r²SCAN predicts that Zr<sub>2</sub>Ge(110) (No. 140) has a specific surface energy of 2.2 J m-2.
r²SCAN gives Al<sub>2</sub>CaC<sub>2</sub>(01-11) (No. 164) a specific surface energy of 1.3 J m-2.
r2SCAN+rVV10 gives Cd<sub>2</sub>Hg(11-20) (No. 164) a specific surface energy of 0.7 J m-2.
r2SCAN+rVV10 gives AlBeHgCuTe<sub>4</sub>(100) (No. 82) a specific surface energy of 0.6 J m-2.